Calculated properties

| Crystal | System | Theory | Remark | Lowest principal value of the static dielectric constant κ | Middle eigenvalue of ε<sub>static</sub> | Maximum principal static relative permittivity |
|---|---|---|---|---|---|---|
| rutile TiO<sub>2</sub> supercell (8 formula units) with 2 Ta substituting for Ti and 2 N for O | lowest-energy arrangement identified, unstressed, P1, a ≤ b in the ideal rutile setting, single-domain constant-strain response at 0 K | r2SCAN+rVV10 with PBEsol's Born charges and ε∞ | this method missed its lab check; the cell is polar, so this may be a frozen ferroelectric's response; undoped rutile TiO2 comes out much too soft | 117 | 147 | 181 |
| rutile TiO2 with 1 Al for Ti and 1 interstitial Li in 8 formula units | lowest arrangement found, stress-free, space group P1, the ideal rutile cell's axes a ≤ b, single domain at 0 K and fixed strain | DFT (LDA) | the same calculation in r2SCAN+rVV10 missed its lab check; the cell is polar, so this may be a frozen ferroelectric's response; undoped rutile TiO2 comes out much too soft | 61.7 | 86.0 | 108 |
| rutile-phase TiO<sub>2</sub> | (101) film clamped to the lattice of SnO2, space group Pc, the ideal rutile cell's axes, single domain at 0 K and fixed strain | DFT-PBEsol | the same calculation in r2SCAN+rVV10 missed its lab check; the cell is polar, so this may be a frozen ferroelectric's response; undoped rutile TiO2 comes out much too soft | 36.4 | 41.0 | 186 |
| rutile-type TiO<sub>2</sub> with 2 substitutional Ga on the Ti sublattice and 1 vacancy on the O sublattice per 8-formula-unit cell | single-domain (101) thin film coherent with MoO<sub>2</sub>, at 0 K and constant strain, energetically preferred among sampled configurations, P1 structure, axes of the rutile parent cell | r2SCAN+rVV10 with PBEsol's Born charges and ε∞ | this method missed its lab check; for one orientation of the dopants; undoped rutile TiO2 comes out much too soft | 48.3 | 62.6 | 117 |
| (La, Al) co-substituted perovskite SrTiO<sub>3</sub> (1 La on Sr sites and 1 Al on Ti sites per 4 formula units) | lowest-energy configuration found, (110) film under +2% biaxial strain, space group P1, pseudocubic axes with a ≤ b, single domain, constant strain, 0 K | r2SCAN+rVV10 with PBEsol's Born charges and ε∞ | this method missed its lab check; functionals disagree on how polar it is; for one orientation of the dopants; the cell is polar, so this may be a frozen ferroelectric's response; omits the quantum motion that keeps real SrTiO3 non-polar | 98.0 | 130 | 196 |
| TiO<sub>2</sub> anatase | (112) thin film, +3% in-plane biaxial strain, C2/c, ideal anatase setting with a ≤ b, single domain, clamped cell, 0 K | r2SCAN+rVV10 with PBEsol's Born charges and ε∞ | this method missed its lab check | 28.7 | 65.8 | 75.8 |
| layered Ruddlesden-Popper perovskite Ca<sub>2</sub>TiO<sub>4</sub> | stress-free, space group Pbca, the ideal Ruddlesden-Popper cell's axes a ≤ b, single domain at 0 K and fixed strain | DFT (LDA) | the same calculation in r2SCAN+rVV10 missed its lab check | 17.5 | 58.1 | 69.5 |
| 4-formula-unit SrTiO<sub>3</sub> perovskite supercell with 1 Zr substituted for Ti | (001) epilayer lattice-locked to SrMoO<sub>3</sub>, P1 symmetry, pseudocubic axes ordered a ≤ b, one domain, strain held constant at 0 K | DFT-PBEsol | the same calculation in r2SCAN+rVV10 missed its lab check; for one orientation of the dopants; the cell is polar, so this may be a frozen ferroelectric's response; omits the quantum motion that keeps real SrTiO3 non-polar | 50.4 | 71.5 | 87.5 |
| (La, Ga) co-substituted perovskite CaTiO<sub>3</sub> (4 La on Ca sites and 4 Ga on Ti sites per 8 formula units) | single SQS realization, relaxed to zero stress then held at constant strain, P1 symmetry, a ≤ b ≤ c in the pseudocubic frame, monodomain state at 0 K | DFT-PBEsol | the same calculation in r2SCAN+rVV10 missed its lab check; the perovskite cell's tilts and polarity may come from its cation order; the cell is polar, so this may be a frozen ferroelectric's response; r2SCAN+rVV10 overestimates undoped CaTiO3's permittivity | 44.5 | 67.0 | 115 |
| 8-formula-unit BaTiO<sub>3</sub> perovskite supercell with 1 Si substituted for Ti | monodomain R3m crystal, stress-free lattice, a ≤ b ≤ c in the pseudocubic frame, fixed-strain values at 0 K | DFT (LDA) | the same calculation in r2SCAN+rVV10 missed its lab check; functionals give different space groups; the cell is polar, so this may be a frozen ferroelectric's response | 80.0 | 138 | 138 |
| BaSnO<sub>3</sub> crystallized in a perovskite lattice | (110) film at +2% biaxial strain, space group Cmmm, pseudocubic axes a ≤ b, single domain at 0 K and fixed strain | r2SCAN+rVV10 with PBEsol's Born charges and ε∞ | not checked against measurements | 18.1 | 21.1 | 22.7 |
| rutile-type TiO<sub>2</sub> with 1 substitutional Sr on the Ti sublattice and 1 vacancy on the O sublattice per 16-formula-unit cell | T = 0 K, single domain, strain fixed at the zero-stress geometry, most favorable configuration found, SG Cm, ideal rutile cell axes, a ≤ b | DFT-PBEsol | the same calculation in r2SCAN+rVV10 missed its lab check; the rutile cell is partly reconstructed; the rutile cell can't hold a distortion that may lower it; the cell is polar, so this may be a frozen ferroelectric's response; undoped rutile TiO2 comes out much too soft | 52.3 | 145 | 194 |